Computed values

According to r²SCAN+rVV10, tetragonal P42/nmc Hf0.5Zr0.5O2 with La and Ta substituting 6.25% and 6.25% of the cations, respectively (stress-free, one quasi-random Hf14Zr14La2Ta2O64 cell) has a density (ρ) of 8.313 g/cm³ and an effective frequency of the polar lattice vibrations of 187 1/cm.
According to PBEsol, anti-site disordering in Ru2Al3 (I4/mmm, tetragonal) (long-range order parameter 0.00, where 1 is ordered and 0 random) (remark: the lattice partly rebuilt itself on relaxing; a cell changed shape, which a film might not allow) has a D_calc of 6.66 g/cm³ and a volume change relative to the perfect crystal with the same number of lattice sites (uncertainty at least 0.5 percentage points) of 4.7 %.
At the rev-vdW-DF2 level, solid C16H41N3Si3 (SMILES CC(C)N=C(N(C(C)C)[Si](C)(C)C)N([Si](C)(C)C)[Si](C)(C)C) (molecular crystal, space group P-1, 2 formula units per primitive cell) shows a mass per unit volume of 1.068 g/cm³.
According to r²SCAN+rVV10, tetragonal ZrO2 (P42/nmc) (clamped to the polar phase's (011) plane at +2% biaxial strain, in its own lowest orientation) has a density (ρ) of 5.895 g/cm³ and an effective frequency of the polar lattice vibrations of 153 1/cm.
According to r²SCAN+rVV10, Nd-substituted wurtzite AlN (8.33% cation-site substitution) (stress-free, one quasi-random Al44Nd4N48 cell) has a density (ρ) of 3.819 g/cm³, an effective polar-mode frequency perpendicular to the c-axis of 616 1/cm and a c-axis effective polar phonon wavenumber of 556 1/cm.
According to r²SCAN+rVV10, wurtzite Zn0.67Mg0.33O doped with Zr (2.08% of cation sites), charge-compensated by cation vacancies (2.08% of cation sites) (stress-free, one quasi-random Zn30Mg16ZrO48 cell) has a density (ρ) of 4.732 g/cm³, an effective polar-mode frequency perpendicular to the c-axis of 437 1/cm and a c-axis effective polar phonon wavenumber of 354 1/cm.
According to r²SCAN+rVV10, Y-doped monoclinic Hf0.5Zr0.5O2 (P21/c) with Y on 18.8% of cation sites and charge-compensating vacancies on 4.69% of O sites (stress-free, one quasi-random Hf13Zr13Y6O61 cell) has a density (ρ) of 7.304 g/cm³ and an effective frequency of the polar lattice vibrations of 337 1/cm.
At the PBEsol level, randomly distributed Al_Zr substitutional defects in zirconium trialuminide (I4/mmm, tetragonal) (D023 structure, 12.0 per 100 lattice sites, or 48% of the Zr sites) shows a D_calc of 3.48 g/cm³ and a volume change relative to the perfect crystal with the same number of lattice sites (uncertainty at least 0.5 percentage points) of -1.2 %.
At the r²SCAN+rVV10 level, HfO2 (Pca2₁) ((011) film at -3% biaxial strain) shows a density (ρ) of 10.908 g/cm³ and an effective frequency of the polar lattice vibrations of 328 1/cm.
At the r²SCAN+rVV10 level, In-substituted wurtzite Ga0.75Sc0.25N (8.33% cation-site substitution) (stress-free, one quasi-random Ga32Sc12In4N48 cell) shows a density (ρ) of 5.481 g/cm³, an effective polar-mode frequency perpendicular to the c-axis of 533 1/cm and a c-axis effective polar phonon wavenumber of 474 1/cm.
At the r²SCAN+rVV10 level, O-doped wurtzite GaN with O on 12.5% of anion sites and charge-compensating vacancies on 4.17% of cation sites (stress-free, Ga46N42O6 cell) shows a density (ρ) of 5.971 g/cm³, an effective polar-mode frequency perpendicular to the c-axis of 543 1/cm and a c-axis effective polar phonon wavenumber of 509 1/cm.
According to r²SCAN+rVV10, tetragonal P42/nmc Hf0.5Zr0.5O2 with La and W substituting 12.5% and 6.25% of the cations, respectively (stress-free, one quasi-random Hf13Zr13La4W2O64 cell) (remark: the tetragonal cell is distorted, and is tetragonal only on average) has a density (ρ) of 7.980 g/cm³ and an effective frequency of the polar lattice vibrations of 244 1/cm.
At the rev-vdW-DF2 level, solid Zr(C8H16NO)4 (C8H16NO has SMILES CC(C)N=C([O-])C(C)(C)C) (molecular crystal, space group Cc, 2 formula units per primitive cell) shows a mass per unit volume of 1.221 g/cm³, a length of the unique-axis lattice vector of 14.983 Å and a lowest non-acoustic phonon frequency at the Gamma point of 20 1/cm.
At the PBEsol level, anti-site disordering in titanium disilicide (Cmcm, orthorhombic) (long-range order parameter 0.50, where 1 is ordered and 0 random) (remark: the lattice partly rebuilt itself on relaxing; a cell changed shape, which a film might not allow) shows a D_calc of 3.99 g/cm³ and a volume change relative to the perfect crystal with the same number of lattice sites (uncertainty at least 0.5 percentage points) of 3.6 %.
According to PBEsol, randomly distributed Al_Sc substitutional defects in Al2Sc (Fd-3m, cubic) (5.9 per 100 lattice sites, or 18% of the Sc sites) has a D_calc of 3.00 g/cm³ and a volume change relative to the perfect crystal with the same number of lattice sites (uncertainty at least 0.5 percentage points) of -1.0 %.
At the r²SCAN+rVV10 level, lanthanum- and fluorine-doped tetragonal Hf0.5Zr0.5O2 (space group P42/nmc) with La on 6.25% of the cation sites and F on 3.12% of the anion sites (stress-free, one quasi-random Hf15Zr15La2O62F2 cell) shows a density (ρ) of 8.146 g/cm³ and an effective frequency of the polar lattice vibrations of 183 1/cm.
According to PBEsol, randomly distributed Ge_Si substitutional defects in molybdenum disilicide (I4/mmm, tetragonal) (12.2 per 100 lattice sites, or 18% of the Si sites) has a D_calc of 6.88 g/cm³ and a volume change relative to the perfect crystal with the same number of lattice sites (uncertainty at least 0.5 percentage points) of 2.2 %.
According to r²SCAN+rVV10, polar orthorhombic (Pca21) HfO2 with Er on 6.25% of the cation sites and compensating vacancies on 1.56% of the O sites ((111) film at -2% biaxial strain, one quasi-random Hf30Er2O63 cell) has a density (ρ) of 10.621 g/cm³ and an effective frequency of the polar lattice vibrations of 318 1/cm.
At the r²SCAN+rVV10 level, monoclinic ZrO2, space group P21/c, with Ce substituted on 6.25% of the cation sublattice (clamped to the polar phase's (001) plane at +1% biaxial strain, in its own lowest orientation, one quasi-random Zr30Ce2O64 cell) shows a density (ρ) of 5.883 g/cm³ and an effective frequency of the polar lattice vibrations of 331 1/cm.
At the r²SCAN+rVV10 level, Lu-substituted wurtzite AlN (33.3% cation-site substitution) ((0001) film at +3% biaxial strain, one quasi-random Al32Lu16N48 cell) shows a density (ρ) of 6.037 g/cm³, an effective polar-mode frequency perpendicular to the c-axis of 542 1/cm and a c-axis effective polar phonon wavenumber of 436 1/cm.
According to PBEsol, randomly distributed Al_Cu substitutional defects in CuAl (C2/m, monoclinic) (12.0 per 100 lattice sites, or 24% of the Cu sites) has a D_calc of 4.67 g/cm³ and a volume change relative to the perfect crystal with the same number of lattice sites (uncertainty at least 0.5 percentage points) of 6.7 %.
At the r²SCAN+rVV10 level, tetragonal (P42/nmc) ZrO2 with Y on 6.25% of the cation sites and compensating vacancies on 1.56% of the O sites (clamped to the polar phase's (111) plane at -3% biaxial strain, in its own lowest orientation, one quasi-random Zr30Y2O63 cell) (remark: the tetragonal cell is distorted, and is tetragonal only on average) shows a density (ρ) of 6.061 g/cm³ and an effective frequency of the polar lattice vibrations of 227 1/cm.
At the r²SCAN+rVV10 level, monoclinic (P21/c) ZrO2 with Sr on 3.12% of the cation sites and compensating vacancies on 1.56% of the O sites (clamped to the polar phase's (001) plane at -1% biaxial strain, in its own lowest orientation, one quasi-random Zr31SrO63 cell) shows a density (ρ) of 5.885 g/cm³ and an effective frequency of the polar lattice vibrations of 353 1/cm.
According to r²SCAN+rVV10, Y-substituted polar orthorhombic HfO2 with Y on 6.25% of cation sites, having compensating vacancies on 1.56% and uncompensated vacancies on 3.12% of its O sites (stress-free, one quasi-random Hf30Y2O61 cell) (remark: an electronic state is unsure) has a density (ρ) of 10.129 g/cm³ and an effective frequency of the polar lattice vibrations of 312 1/cm.